First-principles data

## bare Ru(0001), HfCl4 adsorbed on a full inhibitor layer of butylamine (bound by BuNH2 → C4H10N* + ½ H2; 2.5 per nm²), less one molecule per cell,, 1.57 nm² cell, gas at 10 Pa
transition-state theory on rev-vdW-DF2//r²SCAN+rVV10 results
remark: not checked against measurements; with estimated vibrations
log10 of the equilibrium fractional coverage by the intact molecule, ignoring reactions (250 °C): 0.0